We ran r2SCAN meta-GGA on an O atom (bonded to 2 In, 1 Ga and 1 Zn; 3.64 Å from the defect) at an O vacancy holding two H (charge +2; as one H on metal and a hydroxyl; the missing O was bonded to 1 In, 1 Ga and 1 Zn; nearest metals In at 2.0 Å, Ga at 2.0 Å, Zn at 2.5 Å, Zn at 2.9 Å and Ga at 2.9 Å) in InGaZnO$_{4}$ (amorphous, quench rate = 3 K/ps) (remark: not checked against measurements; a learned potential made the glass; without the cell's charged background, about 0.2 eV higher per unit of positive charge; with the core hole its sign may differ) and found that its O 1s binding energy shift without final-state effects, relative to the O average in the defect-free film is 0.73 eV and its O 1s BE shift (initial state only, same atom, defective minus pristine) is 0.35 eV.